Calculated properties

BaHf3O9Sr2 in P4/mmm / PBE / ΔEf: -3.43 eV per atom